Simulation summary

formula  system  functional  remark  ΔV<sub>vac</sub> relative to the unmodified surface, referenced to the bulk-like potential in the slab interior [eV]
Ge(111), with one H on each top Ge atom, after adsorbing 2.4 HCl per nm²  1.25 nm² cell  rev-vdW-DF2//r²SCAN+rVV10  a rebuilt layer, which a real surface needn't reach; r2SCAN+rVV10 missed its lab check on level shifts  0.70